Compound	Symmetry	Case	Functional	Remark	Result
cubic ordered Ga$_{0.25}$Al$_{0.75}$P	P-43m	magnesium in an interstitial position, ordered phase of the alloy	DD-RSH-CAM	a further charge may be stable; a lower state may be missing; this method missed its lab check	highest stable charge state 2 e; lowest thermodynamically stable charge state 0.00 e
rhombohedral ZnInGaO$_{4}$	R3m	cadmium at the gallium position	HSE06	the carriers may be the host's own; a charge may not be stable; a further charge may be stable; not checked against measurements	highest stable charge state 1 e
stibnite Sb$_{2}$S$_{3}$	Pnma	silicon at the antimony position, Wyckoff position 4c, coordinated by 5 S at an average distance of 2.70 Å	DD-RSH-CAM	this method missed its lab check	highest stable charge state 1 e; lowest thermodynamically stable charge state -1 e
monoclinic HfO$_{2}$	-	bromine at the oxygen position, substitutional on Wyckoff letter e (multiplicity 4), CN(Hf) = 3, CN(O) = 1, overall mean neighbour distance 2.19 Å	r2SCAN with HSE06 band edges	a further charge may be stable; this method missed its lab check	highest stable charge state 3 e